DFT results

## dissolved hydrogen in tungsten containing 20 parts per million titanium at 270 °C
PBE with harmonic transition-state theory and trapping results
decimal logarithm of the apparent diffusion coefficient in square metres per second: -8.557
log10 of the permeability P in mol m^-1 s^-1 Pa^-0.5: -18.07

## dissolved hydrogen in tungsten containing 10 parts per million hafnium at 295 °C
PBE with harmonic transition-state theory and trapping results
decimal logarithm of the apparent diffusion coefficient in square metres per second: -8.446
log10 of the permeability P in mol m^-1 s^-1 Pa^-0.5: -17.60

## hydrogen in molybdenum with 50 ppm added titanium under an applied −1.5 GPa at 141 °C
PBE with harmonic transition-state theory and trapping results
remark: positive pressure is hydrostatic tension
decimal logarithm of the apparent diffusion coefficient in square metres per second: -8.645
log10 of the permeability P in mol m^-1 s^-1 Pa^-0.5: -16.61

## hydrogen in rhodium with 10000 ppm added titanium under an applied +0.75 GPa at 150 °C
PBE with harmonic transition-state theory and trapping results
remark: positive pressure is hydrostatic tension
decimal logarithm of the apparent diffusion coefficient in square metres per second: -12.06
log10 of the permeability P in mol m^-1 s^-1 Pa^-0.5: -14.85

## H in Pd (1000 ppm vacancies, 150°C)
PBE with harmonic transition-state theory and trapping results
decimal logarithm of the apparent diffusion coefficient in square metres per second: -9.870

## deuterium in Ir-doped Rh (1000 ppm Ir, 150 °C)
PBE with harmonic transition-state theory and trapping results
decimal logarithm of the apparent diffusion coefficient in square metres per second: -11.96

## hydrogen in rhodium with 10 ppm added platinum under an applied +0.8 GPa at 150 °C
PBE with harmonic transition-state theory and trapping results
remark: positive pressure is hydrostatic tension
decimal logarithm of the apparent diffusion coefficient in square metres per second: -12.01
log10 of the permeability P in mol m^-1 s^-1 Pa^-0.5: -14.83